First-principles data

crystal & functional & remark & result \\
\hline
4H-SiC/Al0.9Si0.1O0.94N0.4 interface & r2SCAN with hybrid band edges & a learned potential made the glass; this method failed a lab check: barrier for electrons & conduction band offset E_c(Al0.9Si0.1O0.94N0.4) − E_c(4H-SiC) 0.923 eV \\
InAlAs2(001)–Y3Si5 interface & r2SCAN with HSE06 band edges & this method failed a lab check: a barrier's change between two contacts on one III–V crystal; this method failed a lab check: a barrier's change between two nitrides or other such compounds on Si or Ge & Schottky barrier Φ_n 0.72 eV; Schottky barrier Φ_p 0.64 eV \\